formula & case & theory & remark & result \\
\hline
gaseous InH2(NMe2) & name: (dimethylamido)dihydridoindium & r2SCAN-D4//ωB97X-D3(BJ) & not checked against measurements & vertical ionization energy 7.70 eV; adiabatic ionization energy 7.21 eV; adiabatic electron affinity 0.57 eV; anion vertical detachment energy 1.19 eV \\
a-InZnO (In:Zn = 1:2) & O atom (bonded to 2 In and 2 Zn; 2.81 Å from the defect) at interstitial H (charge +1; as a hydroxyl; nearest metals Zn at 2.4 Å, Zn at 2.6 Å, Zn at 2.6 Å, In at 2.7 Å and In at 2.8 Å) & HSE06 on r2SCAN geometries & such values missed their lab check; a learned potential made the glass & quadrupole coupling C_Q of ¹⁷O 2.35 MHz \\